DFT results

Within LAK on r2SCAN geometries, MgZnO2 (Pmc21) with Ce replacing 6.25% of the Mg atoms, i.e. 1.3×10²¹ Ce atoms per cm³ (ordered alloy, periodically repeated neutral dopants, lattice constants fixed at the undoped r2SCAN values, no SOC) (remark: not checked against measurements) is found to have a mean energy of the minority-spin Ce f level in the conduction band (above the valence band edge) of 5.75 eV, a bottom of the minority-spin Ce f level in the conduction band (above the valence band edge) of 4.83 eV, a top of the minority-spin Ce f level in the conduction band (above the valence band edge) of 7.36 eV, a filling of the minority-spin Ce f level in the conduction band of 0.0 % and a share on Ce of the minority-spin Ce f level in the conduction band of 76 %.